Task: estimate the scalar-relativistic r2SCAN result for an isolated pair of neutral Be and O atoms (lowest electronic state found).
Answer: highest occupied orbital energy (0.6 Å apart) -4.32 eV, highest occupied orbital energy (0.7 Å apart) -4.74 eV, highest occupied orbital energy (0.8 Å apart) -5.13 eV, highest occupied orbital energy (0.9 Å apart) -5.43 eV, highest occupied orbital energy (1 Å apart) -5.96 eV and highest occupied orbital energy (1.1 Å apart) -6.41 eV

Q: What does scalar-relativistic r2SCAN give for an isolated pair of neutral Al and Hf atoms (lowest electronic state found)?
A: The highest occupied orbital energy (0.6 Å apart) is -4.03 eV, the highest occupied orbital energy (0.7 Å apart) is -3.86 eV, the highest occupied orbital energy (0.8 Å apart) is -3.81 eV, the highest occupied orbital energy (0.9 Å apart) is -3.62 eV, the highest occupied orbital energy (1 Å apart) is -3.85 eV and the highest occupied orbital energy (1.1 Å apart) is -3.91 eV.

Task: estimate the scalar-relativistic r2SCAN result for an isolated K⁰–Hf⁰ atom pair (lowest electronic state identified).
Answer: highest occupied orbital energy (0.3 Å apart) -4.77 eV, highest occupied orbital energy (0.35 Å apart) -4.64 eV, highest occupied orbital energy (0.4 Å apart) -4.32 eV, highest occupied orbital energy (0.45 Å apart) -4.03 eV, highest occupied orbital energy (0.5 Å apart) -4.01 eV and highest occupied orbital energy (0.6 Å apart) -4.37 eV

Task: estimate the scalar-relativistic r2SCAN result for an isolated Si⁰–Hf⁰ atom pair (lowest electronic state identified).
Answer: highest occupied orbital energy (2 Å apart) -4.82 eV and highest occupied orbital energy (2.2 Å apart) -4.66 eV

Q: What does scalar-relativistic r2SCAN give for an isolated pair of neutral Zr and Rh atoms (lowest electronic state found)?
A: The highest occupied orbital energy (0.3 Å apart) is -4.17 eV, the highest occupied orbital energy (0.35 Å apart) is -3.15 eV, the highest occupied orbital energy (0.4 Å apart) is -3.01 eV, the highest occupied orbital energy (0.45 Å apart) is -3.11 eV, the highest occupied orbital energy (0.5 Å apart) is -3.79 eV and the highest occupied orbital energy (0.6 Å apart) is -3.51 eV.

Task: estimate the scalar-relativistic r2SCAN result for an isolated Sc⁰–Hg⁰ atom pair (lowest electronic state identified).
Answer: highest occupied orbital energy (0.7 Å apart) -3.85 eV, highest occupied orbital energy (0.8 Å apart) -2.97 eV, highest occupied orbital energy (0.9 Å apart) -2.55 eV, highest occupied orbital energy (1 Å apart) -2.60 eV, highest occupied orbital energy (1.1 Å apart) -2.84 eV and highest occupied orbital energy (1.2 Å apart) -3.09 eV

Task: estimate the scalar-relativistic r2SCAN result for an isolated Ar⁰–Zr⁰ atom pair (lowest electronic state identified).
Answer: highest occupied orbital energy (2 Å apart) -3.26 eV, highest occupied orbital energy (2.2 Å apart) -2.70 eV, highest occupied orbital energy (2.4 Å apart) -2.82 eV, highest occupied orbital energy (2.6 Å apart) -2.93 eV, highest occupied orbital energy (2.8 Å apart) -3.02 eV and highest occupied orbital energy (3 Å apart) -3.08 eV

Q: What does scalar-relativistic r2SCAN give for an isolated pair of neutral He and W atoms (lowest electronic state found)?
A: The highest occupied orbital energy (2.4 Å apart) is -4.06 eV, the highest occupied orbital energy (2.6 Å apart) is -4.14 eV, the highest occupied orbital energy (2.8 Å apart) is -4.20 eV and the highest occupied orbital energy (3 Å apart) is -4.24 eV.